| Formula | Space group | System | Method | Remark | Result |
|---|---|---|---|---|---|
| GeSi3 | P-4m2 | Al on the Si site, ordered alloy, host site 2g (neighbors: 2 × Si, 2 × Ge, ⟨d⟩ = 2.38 Å), growth limit of lowest defect formation energy, μ − μ(element) = 0 eV for Al and 0 eV for Si | r²SCAN with HSE06 band edges | not checked against measurements | defect formation energy at the valence band maximum (q = -1) 1.02 eV; defect formation energy with E_F halfway between the VBM and CBM 0.55 eV |
| aqueous half-reaction [Cu(C3H4N2)2(H2O)4]²⁺ + e⁻ ⇌ [Cu(C3H4N2)2]⁺ + 4 H2O | - | ligand, in any protonation state: imidazole | ωB97M-V/SMD//B3LYP-D4 with no outer waters and a literature proton hydration energy | this method missed its lab check; the method's mean absolute error on like measurements is 0.49 V | standard electrode potential relative to the standard hydrogen electrode (SHE) 0.92 V |
| CoAl | Pm-3m | free-standing 0.2 nm thick (110) film, 1 atomic layer, 300 K, current along [001] | GGA-PBEsol | not checked against measurements | ballistic-limit G/W 3.64 G₀/nm; ballistic conductance per unit cross-sectional area 1.41 ×10¹⁵ S/m²; ballistic conductance per area normalized to the bulk value 2.90; bulk-normalized conductivity (CRTA, same τ as bulk) 1.85; percentage of ballistic conductance carried by majority-spin electrons 36 % |
| amorphous Si2N2O (1.7 NH2/nm², 3.4 OH/nm², 3.4 NH/nm²) | - | reaction N-H* + PH2(tBu) → N-PH2* + isobutane (PH2(tBu) = (tert-butyl)phosphine), A = 1.18 nm², P = 10 Pa | transition-state theory on ωB97M-V//r²SCAN+rVV10 | r2SCAN+rVV10 missed its lab check on sticking probabilities; its edge-sharing tetrahedra may be unusually reactive; one patch of a glass that a learned potential made; the slab has a lower form; with estimated vibrations | lg(k/s⁻¹) for the reaction starting from the adsorbed state, 250 °C -20.5 |